Simulation summary

HSE06 ΔSCF on r2SCAN+rVV10 geometries gives a surface Al atom (bonded to 5 O; 1.5 Å below the adsorbate-free surface's top heavy atom) beside reacted SiI4 (split into I3Si (on Al and O) and I (on Al)) on clean (0001)-oriented α-Al₂O₃ surface (areal coverage of 0.73 per square nanometer) (remark: its lab check passed, but had no case like this; other products may be lower) a core-level Al 2p3/2 binding-energy shift (relative to the substrate's own line) of 0.40 eV.